Calculated properties

compound, space group, functional, remark, ratio of bulk modulus to shear modulus, longitudinal wave velocity [km s⁻¹], transverse sound velocity [km s⁻¹], mean sound speed [km s⁻¹], Debye temp. [K], minimum lattice thermal conductivity κ_min [W/(m K)]
Sr3RuO6, R-3, r²SCAN, -, 3.22, 5.36, 2.51, 2.83, 336, 0.92
Sc3Hf4TiN8, R-3m, r²SCAN, "metallic, and in good metals electrons carry most of the heat", 1.33, 7.32, 4.48, 4.95, 657, 1.8
MnFeTe2, P-4m2, r2SCAN+rVV10, -, 1.52, 2.55, 1.51, 1.67, 167, 0.35
Ca2Bi3, Immm, r2SCAN+rVV10, "metallic, and in good metals electrons carry most of the heat", 2.54, 2.98, 1.51, 1.69, 159, 0.33
BaYCuTe2S, Cmcm, r2SCAN+rVV10, -, 1.59, 4.03, 2.35, 2.61, 257, 0.53
Fe2NbS3, P21/m, r2SCAN+rVV10, -, 1.62, 3.79, 2.20, 2.45, 276, 0.66
Pb3(IO3)2Cl4, C2/c, r²SCAN, -, 2.06, 2.79, 1.51, 1.69, 184, 0.43
quadruple perovskite PrCu3Fe4O12, -, r2SCAN+U, -, 2.00, 7.55, 4.14, 4.61, 633, 1.9
Cu6Zn2Ge, P-1, r²SCAN, "metallic, and in good metals electrons carry most of the heat", 4.12, 4.59, 1.97, 2.22, 286, 0.89
Y12Pd5In, Immm, r²SCAN, "metallic, and in good metals electrons carry most of the heat", 2.33, 4.04, 2.11, 2.36, 236, 0.52
BaCu6Te6S, P2, r²SCAN, -, 2.04, 3.70, 2.02, 2.25, 233, 0.52
C11H11NO3, P-1, r2SCAN+rVV10, -, 2.22, 3.90, 2.07, 2.32, 331, 1.0
Ba3Sc2S6, I4/mmm, r2SCAN+rVV10, -, 2.10, 4.83, 2.61, 2.91, 287, 0.62
CrGeS3, R-3, r2SCAN+rVV10, -, 1.66, 4.52, 2.61, 2.90, 321, 0.75
Sr4Zn6F19, I23, r²SCAN, "metallic, and in good metals electrons carry most of the heat", 2.25, 4.70, 2.49, 2.78, 352, 0.97
C9H7BrO2, P1, r2SCAN+rVV10, -, 2.67, 3.28, 1.64, 1.84, 255, 0.79